[RPBE//r2SCAN+rVV10] amorphous SiO2 surface with an F coverage of 4.1 nm⁻², ligand transfer F* + In(CH3)3 → CH3* + InF(CH3)2, which hands CH3 to a top Si atom (originally bonded to 3 O and 1 F), 1.45 nm² cell (remark: not checked against measurements; one patch of a glass that a learned potential made; the surface is metastable, as it has a lower form): energy of adsorption before the reaction step (negative if bound) = 0.31 eV, E_rxn, isolated reactants to isolated products = 0.01 eV, reaction energy before product desorption, relative to the separated reactants = 0.32 eV, desorption energy of the product molecule = -0.30 eV
[r2SCAN+rVV10] clean p(2×2)-reconstructed Si(100) surface with buckled dimers, etch step COF2(g) → COF (on 2 Si) + F (on 1 Si) (COF2 breaking its C-F bond), 1.18 nm² cell (remark: not checked against measurements; the adsorbed state is a chemically bound adduct; the path starts from an adduct): energy of adsorption before the reaction step (negative if bound) = -1.61 eV
[RPBE//r2SCAN+rVV10] Ge(100)-(2×1) with H-Ge-Ge-H surface dimers, reaction Ge-H* + InMe3 → Ge-Me* + InHMe2 (ligand's swap with surface hydrogen), 1.28 nm² cell (remark: not checked against measurements): energy of adsorption before reaction, with negative values for bound states = 0.34 eV, energy of reaction between isolated reactants and isolated products = 0.01 eV, reaction energy ΔE, separated reactants → adsorbed products (before desorption) = 0.56 eV, desorption energy E_des (gaseous product) = -0.55 eV